DFT results

We ran r²SCAN+rVV10 on a short-circuited Ru(0001)/ZrO₂(111)/Ru(0001) capacitor with a polar Pca2_1 film (6 cation planes thick, hcp Ru strained to fit the film, abrupt single-domain model, polarization counted from cubic fluorite, with 1/2 O removed and 1/2 F added for each outermost cation at its top interface, polarized away from the top interface, at the interface that the polarization points toward) (remark: not checked against measurements) and found that its vertical distance between the outermost film cations and the electrode's surface plane is 2.78 Å, its buckling Δz of the first electrode plane is 0.15 Å, its Q_Bader/A of the electrode's nearer half is -0.81 e/nm², its average net charge on the film's outermost oxygen atoms from Bader analysis is -1.27 e and its signed distance from the film's outermost cation plane to its outermost oxygen atom (outward positive) is 0.78 Å.